Q: What does PET-OMat-S (machine-learned potential) give for YRe2SiC [Cmcm] (+2% biaxial (001) strain at constant perpendicular cell length)?
A: The strain energy Es is 17.23 meV atom⁻¹ and the average in-plane stress (σxx + σyy)/2 (tensile > 0) is 8.261 GPa.

Q: What does LDA give for K2SeBr6 [Fm-3m] (under uniaxial strain of -1% in the [110] direction) (remark: doubtful)?
A: The me* is 0.25 mₑ.

Q: What does LDA give for cubic double perovskite MgSr2TeO6 [Fm-3m] (remark: doubtful)?
A: The hole effective mass mh* harmonically averaged over directions is 1.089 mₑ.

Q: What does Stillinger-Weber (force field) give for Zn5STe4 [R3m] (+2.4% biaxial strain in the (0001) plane)?
A: The strain energy Es is 10.66 meV atom⁻¹ and the average in-plane stress (σxx + σyy)/2 (tensile > 0) is 2.507 GPa.

Q: What does rev-vdW-DF2 give for ordered GeS0.5Se0.5 [Pmn21] (remark: doubtful)?
A: The hole effective mass mh* harmonically averaged over directions is 0.457 mₑ.

Task: estimate the r²SCAN+rVV10 result for Sc3YAlN5 [R3m].
Answer: hole effective mass mh* harmonically averaged over directions 0.405 mₑ

Task: estimate the GGA-PBEsol result for Cd2Mg6S5Se3 [P3m1].
Answer: lattice constant a 4.108 Å, c lattice constant 26.66 Å, mass density 3.271 g/cm^3, average nearest-neighbour interatomic distance 2.483 Å, minimum distance from S to its nearest neighbors 2.440 Å and longest center-to-vertex distance in the S coordination polyhedron 2.522 Å

Q: What does PET-OMAD-S (machine-learned potential) give for TaNbN [P3m1]?
A: The cell volume per atom is 13.2 A^3/atom.

Q: What does r²SCAN give for MoWO6 [Amm2] (+1.6% biaxial strain in the (001) plane)?
A: The me* is 0.43 mₑ.

Task: estimate the GGA-PBE result for Ag2PbO2 [C2/c] (-1.5% (001) biaxial strain).
Answer: strain energy Es 1.330 meV atom⁻¹ and average in-plane stress (σxx + σyy)/2 (tensile > 0) -0.626 GPa

Q: What does GGA-PBEsol give for ordered W0.5Mo0.5 [Cmme] (+1.6% (001) biaxial strain)?
A: The near-Fermi-level density of states (DOS, window half-width ≈ 0.2 eV) is 0.549 states/eV per atom, the strain energy Es is 11.55 meV atom⁻¹ and the average in-plane stress (σxx + σyy)/2 (tensile > 0) is 7.186 GPa.

Task: estimate the GGA-PBE result for PdNiSi2 [P21/m].
Answer: near-Fermi-level density of states (DOS, window half-width ≈ 0.2 eV) 0.332 states/eV per atom

Q: What does WC give for CuSn4 [Ccce] (under uniaxial strain of -3% in the [010] direction) (remark: doubtful)?
A: The near-Fermi-level density of states (DOS, window half-width ≈ 0.2 eV) is 0.466 states/eV per atom.

Q: What does GGA-PBEsol give for Li2PbHfSe4 [Pmm2] (at 2 GPa)?
A: The cell volume per atom is 21.7 A^3/atom.

Task: estimate the GGA-PBE result for LuYIr6B4 [P6/mmm].
Answer: formation energy from the elements -0.68 eV atom⁻¹

Task: estimate the GGA-PBE result for Mg2Cd2HgSe5 [P3m1] (+3% (11-20) biaxial strain).
Answer: lattice constant a 4.419 Å, c lattice constant 36.29 Å, mass density 4.846 g/cm^3, average nearest-neighbour interatomic distance 2.671 Å, minimum distance from Se to its nearest neighbors 2.634 Å and longest center-to-vertex distance in the Se coordination polyhedron 2.751 Å

Q: What does GGA-PBEsol give for TiMoS4 [P2/m] (+3% biaxial strain in the (001) plane)?
A: The near-Fermi-level density of states (DOS, window half-width ≈ 0.2 eV) is 0.636 states/eV per atom.

Q: What does MACE-MPA-0 (machine-learned potential) give for LaYO3 [P3m1]?
A: The cell volume per atom is 15.2 A^3/atom.

Q: What does WC give for InGaAl2N4 [P-42m] (+1.6% uniaxial strain along [001])?
A: The calculated electronic band gap is 1.86 eV.

Task: estimate the PW91 result for Co2NiCu [Pmm2] (-3.6% (001) biaxial strain).
Answer: magnetic moment per atom 0.92 μB per atom

Q: What does GGA-PBE give for Pd2SiGe [P21] (-3% uniaxial strain along [010], other dimensions held)?
A: The average nearest-neighbour interatomic distance is 2.459 Å, the minimum distance from Pd to its nearest neighbors is 2.397 Å and the longest center-to-vertex distance in the Pd coordination polyhedron is 3.142 Å.

Task: estimate the SevenNet-0 (machine-learned potential) result for SiCO4 [P63mc].
Answer: formation energy from the elements -1.74 eV atom⁻¹

Task: estimate the GGA-PBE result for FeNi5 [P-3m1] (uniaxial [0001] strain of +2.4%, laterally clamped).
Answer: near-Fermi-level density of states (DOS, window half-width ≈ 0.2 eV) 1.390 states/eV per atom, spin polarization near the Fermi level -74.78 %, maximum local spin moment 2.560 μ_B, strain energy Es 6.449 meV atom⁻¹ and σ (uniaxial, tension positive) 8.011 GPa

Task: estimate the LDA result for Fe2IrNi3B6 [Amm2].
Answer: magnetic moment per atom 0.17 μB per atom

Task: estimate the LDA result for LiCO2 [P21/c] (remark: doubtful).
Answer: hole effective mass mh* harmonically averaged over directions 1.742 mₑ

Q: What does rev-vdW-DF2 give for Ga2ScBN4 [P-6m2]?
A: The formation energy from the elements is 0.02 eV atom⁻¹.

Q: What does GGA-PBE give for Mn2FeNi [P4/mmm]?
A: The magnetic moment per atom is 1.87 μB per atom.

Q: What does rSCAN give for portlandite (CaH2O2) (+0.75% (0001) biaxial strain)?
A: The calculated minimum vertical band gap is 4.837 eV.

Q: What does WC give for Pb2ZrTiO6 [P4/mmm] (remark: doubtful: it includes the strain energy of another functional's geometry)?
A: The formation energy from the elements is -2.41 eV atom⁻¹.

Task: estimate the GGA-PBE result for ordered Hf0.25Ti0.75Si [Pmmm] (under uniaxial strain of +2% in the [010] direction).
Answer: calculated electronic band gap 0.00 eV

Task: estimate the SevenNet-0 (machine-learned potential) result for Co5PdNi4 [P3m1] (-2.25% biaxial (0001) strain at constant perpendicular cell length).
Answer: strain energy Es 16.91 meV atom⁻¹ and average in-plane stress (σxx + σyy)/2 (tensile > 0) -10.72 GPa

Q: What does GGA-PBEsol give for Al8P3As5 [R3m]?
A: The me* is 0.32 mₑ.